DFT results

Ga-substituted wurtzite Al₀.₆₇Sc₀.₃₃N (8.33% cation-site substitution), (0001) film at -3% biaxial strain, one quasi-random Al28Sc16Ga4N48 cell by r2SCAN+rVV10 -> effective CN of Al 4.0, mean bond distance of Al to its bonded neighbours 1.886 Å, effective CN of Sc 4.0, mean bond distance of Sc to its bonded neighbours 2.050 Å, effective CN of Ga 4.0, mean bond distance of Ga to its bonded neighbours 1.938 Å
gaseous SnCl(NH2)2, name: diamidochlorotin by ωB97X-D3(BJ) -> lowest spin population on any coordinated NH2 group from Hirshfeld analysis 0.17, maximum Hirshfeld spin population on a single amido ligand 0.21
fifth transition state in the aqueous cleavage of the Si-N bond of Si(NH2)3-N(SiH3)2 (a cluster model of silicon nitride) by HF with H3O⁺, 3 further explicit waters, etchant at 1 mol/L, its parts already together, associative path; at this point: 2 H transfers by ωB97M-V/SMD//B3LYP-D4 -> Wiberg bond index of the Si–N bond to the leaving group 0.46, IAO partial charge of the central Si 1.76 e, IAO charge on the leaving N -1.09 e
W(110) with 3.5 Cl per nm² on its terrace, etch step *WO2 + *Cl → WO2Cl(g) (the W is an adatom, and takes Cl from the terrace), 1.13 nm² cell by transition-state theory on rev-vdW-DF2//r2SCAN+rVV10 (remark: not checked against measurements; a higher saddle may lie on the way; the products lie above the transition state) -> log10 of the rate constant for crossing the barrier (in s⁻¹) at 25 °C -2.1, log10 of the rate constant for crossing the barrier (in s⁻¹) at 250 °C 4.4, log10 of the rate constant for crossing the barrier (in s⁻¹) at 600 °C 7.8
the aqueous conversion of [Ti(C7H5O2)(OH)3(H2O)2] (distorted octahedral, singlet, ligand bound by 1 carboxyl O) to [Ti(C7H5O2)(OH)3] (trigonal bipyramidal, singlet, ligand bound by 2 carboxyl O), balanced by liquid water; ligand, in any protonation state: benzoate by LC-ωPBE-D3(BJ)/SMD//B3LYP-D4 with no outer waters (remark: not checked against measurements) -> standard Gibbs energy change at 25 °C -6.0 kJ/mol
the reaction CH3NC(CH3)NC* → CH2NC(CH3)NC* + H* on Ir(111) by harmonic transition-state theory on optB88-vdW//rev-vdW-DF2 (remark: the same calculation in rev-vdW-DF2 missed its lab check on barriers) -> lg(k_fwd/s⁻¹) at 200 °C 7.4, lg(k_fwd/s⁻¹) at 300 °C 8.3, lg(k_fwd/s⁻¹) at 400 °C 9.0, log10 kb (s⁻¹ per site, unit coverages) at 300 °C 4.7
β-Si₃N₄, complex formed by Mg replacing Si and H in an interstitial position (Mg_Si–Hᵢ), charge 0, spin 1/2, about Cs symmetry, nucleus: Mg with 4 N at 1.92 to 2.07 Å and 1 H at 2.12 Å, part of the defect, 1.94 Å from the atom with the most spin by hybrid DFT (HSE06) (remark: the isotropic part lacks core polarization) -> A_iso(²⁵Mg) 3.53 MHz, dipolar hyperfine constant b(²⁵Mg) with A∥ = a + 2b -0.15 MHz
C40 VSi₂(0001)/Cl/C40 VSi₂(0001) junction with 7 Cl atoms/nm², listed from the bottom up, close-packed rows parallel by PBEsol + Landauer transport (remark: the same calculation in r2SCAN missed its lab check on sharp joins of pure metals; an idealized interface; its magnetic state is unsure) -> specific resistance, ↑ spin channel only 20.7 fΩ m², specific resistance, ↓ spin channel only 19.1 fΩ m²
zincblende SiC, Bi replacing C (Bi_C) by hybrid DFT (HSE06) (remark: a further charge may be stable; this method missed its lab check) -> lowest thermodynamically stable charge state 0.00 e
orthorhombic Ni₃Sn (Pmmn, #59), with the a axis shorter than b by RPBE + Boltzmann transport (remark: the same calculation in r2SCAN missed its lab check) -> electron mean free path in the a direction at 295 K, as the ρλ product over the electron-phonon resistivity 11.6 nm, phonon-limited electron mean free path at 295 K along the b axis, calculated as ρλ divided by the phonon-limited resistivity 12.3 nm, λc at 295 K, electron mean free path from (ρλ)_c/ρph,c 11.7 nm, current-weighted average electronic mean free path in the a direction at 295 K 12.4 nm, b-axis electron mean free path at 295 K (current-weighted average) 13.0 nm, current-weighted electron MFP along c at 295 K 12.5 nm
the aqueous cleavage of the Ge-O bond of Ge(OH)3-OSiH3 (a cluster model of SiGe's oxide) by HF2⁻ with NH4⁺, 3 further explicit waters, etchant at 1 mol/L, its parts already together, associative path by ωB97M-V/C-PCM//B3LYP-D4 (remark: this method missed its lab check) -> reactant-complex free energy at 25 °C, referenced to the free reactants 16.3 kJ/mol, Gibbs free energy of the first transition state (Ge-F bond formation) relative to the separated reactants at 25 °C 23.0 kJ/mol, relative Gibbs energy of intermediate 1 (adduct, 25 °C, separated reactants = 0) 3.8 kJ/mol, ΔG(IM2) relative to isolated reactants (adduct, T = 25 °C) 17.0 kJ/mol, ΔG(separated reactants → product complex) at 25 °C -10.2 kJ/mol
I⁻ binding to [In(H₂O)₆]³⁺ in water to give [InI(H₂O)₅]²⁺ and H₂O by ωB97M-V/SMD//B3LYP-D4 with no outer waters (remark: this method missed its lab check; the method's mean absolute error on like measurements is 8.1 log units) -> log10 of the complex formation constant at 25 °C 8.4, standard molar Gibbs energy of reaction at 25 °C -47.8 kJ/mol
the intrinsic stacking fault on (1 1 1) with displacement vector 1/6[1 1 -2] in fcc Au by PBEsol + Landauer transport (remark: the same calculation in r2SCAN missed its lab check) -> resistance-area product 0.0793 fΩ m², average electron reflection coefficient 6.24 %, Landauer conductance per unit area 0.7874 ×10¹⁵ S/m²
RhF₆* + AlCl₂* -> RhF₅* + AlCl₂F* on Al/Rh-terminated RhAl (110) by harmonic transition-state theory on RPBE//rev-vdW-DF2 (remark: only an estimate, as no saddle converged) -> log10 kb (s⁻¹ per site, unit coverages) at 300 °C -20.2
cubic NiAl (Pm-3m, #221), jump of one host Al atom into a neighboring Al vacancy, 2.86 Å jump with fractional vector 1, 0, 0 by DFT (PBEsol) (remark: not checked against measurements) -> energy barrier Eb 1.36 eV
the reactant complex of the gas-phase reaction HfI4 + B(OH)(OSiH3)2 → Hf(OB(OSiH3)2)I3 + HI, singlet; second reactant: a molecular model of boron's hydroxyl; surface modeled: silica by r2SCAN-D4//ωB97X-D3(BJ) (remark: not checked against measurements) -> 298 K enthalpy referenced to the isolated reactants -39.6 kJ/mol
the 180° domain wall on (21-30) in wurtzite GaN, an IDB* with a kink every 2½ cells, whose step moves those kinks, at +5% biaxial strain across the polar axis by r2SCAN+rVV10 -> average bond length of Ga in the domain interior 1.995 Å, average gallium bond length at the domain wall 1.994 Å, ⟨d(Ga)⟩, saddle point of wall motion 2.001 Å
aqueous cleavage of the Si-O bond of Si(CH3)2-O in the ring Si(CH3)2O(SiH2O)2 (a cluster model of a low-k organosilicate) by OH⁻, 3 further explicit waters, etchant at 1 mol/L, associative path by B3LYP-D4/C-PCM (remark: this method missed its lab check) -> Gibbs free energy at 25 °C of the upper point relative to the lower point (points taken from the ωB97M-V barrier) 63.4 kJ/mol
alpha-quartz SiO₂ (P3₂21, #154), Sc replacing Si (Sc_Si), net spin 2 μB at charge +1 and 1 μB at charge 0, in a metastable form at charge +1 by HISS (remark: the same atoms are lower as another defect; such values missed their lab check) -> vertical emission energy for radiative capture of an electron by the defect in charge state +1 6.41 eV, vertical excitation energy from the VBM to the defect level, initial charge state +1 2.56 eV
La-substituted wurtzite Al₀.₈₃Sc₀.₁₇N (2.08% cation-site substitution), stress-free, one quasi-random Al39Sc8LaN48 cell, single domain by DFT-LDA (remark: not checked against measurements) -> piezoelectric tensor component e33 2.16 C/m², piezoelectric tensor component e31 -0.72 C/m², piezoelectric tensor component e15 -0.39 C/m², piezoelectric stress constant e31,f of a clamped thin film -1.78 C/m²
amorphous oxide with a metal composition of In:Ga:Zn = 1:2:1, Ga atom (bonded to 4 O; 2.89 Å from the defect) at an O vacancy holding one H (charge -1; as H on metal; the missing O was bonded to 3 In and 1 Ga; nearest metals Ga at 2.3 Å, In at 2.3 Å, In at 2.4 Å, In at 2.5 Å and Zn at 3.1 Å) by DFT (r2SCAN) (remark: such values missed their lab check; a learned potential made the glass; it may ionize in a larger cell; metals trap two of the electrons, and in HSE06 such forms are almost never as stable as charge +1; includes a lasting rearrangement of the glass) -> NQCC C_Q for Ga-71 -15.9 MHz, asymmetry parameter η of the electric field gradient tensor 0.43
Ca3Hf2O7 (Cmc21) by r2SCAN+rVV10 with PBEsol's Born charges and ε∞ (remark: not checked against measurements) -> static dielectric constant κ (at 0 K) 20.0
gas-phase reaction W(CO)5(PMe3) → W(CO)4(PMe3) + CO by a collision-limit estimate on r2SCAN-D4//PBE0-D3(BJ) (remark: not checked against measurements) -> log10 of the upper limit to the high-pressure-limit rate constant (s⁻¹) at 200 °C -4.9, log10 of the upper limit to the high-pressure-limit rate constant (s⁻¹) at 300 °C -0.9, log10 of the upper limit to the high-pressure-limit rate constant (s⁻¹) at 400 °C 1.9
amorphous In-Zn oxide (In:Zn = 2:1), O atom (bonded to 1 In and 3 Zn; 3.47 Å from the defect) at interstitial H (charge -1; as a hydroxyl; nearest metals Zn at 2.2 Å, In at 2.6 Å, Zn at 2.9 Å, In at 3.1 Å and In at 3.1 Å) by DFT (r2SCAN) (remark: such values missed their lab check; a learned potential made the glass; the structure isn't a minimum in HSE06; it may ionize in a larger cell; metals trap two of the electrons, and in HSE06 such forms are almost never as stable as charge +1; includes a lasting rearrangement of the glass) -> ¹⁷O quadrupole coupling constant (C_Q) -1.12 MHz, asymmetry parameter η of the electric field gradient tensor 0.64